| compound | space group | case | functional | remark | lowest stable charge state [e] |
|---|---|---|---|---|---|
| Ga3AlP4 | P-43m | interstitial N, an ordered alloy | HSE06 | a lower state may be missing; this method missed its lab check | -1 |